amorphous In-Ga oxide (In:Ga = 2:1), In atom (neighbours O at 2.11, 2.11, 2.15, 2.21 and 2.55 Å; H at 1.79 Å; nearest metal Ga at 3.10 Å; 1.79 Å from the defect) at interstitial H (charge -1; as H on metal; nearest metals In at 1.8 Å, In at 1.8 Å, Ga at 3.0 Å, Ga at 3.1 Å and In at 3.3 Å) by HSE06 ΔSCF on r2SCAN geometries (remark: not checked against measurements; a learned potential made the glass; usually not the lowest form at this charge; without the cell's charged background, about 0.2 eV higher per unit of positive charge) → ΔBE(In 3d) relative to the In mean in the defect-free film -0.26 eV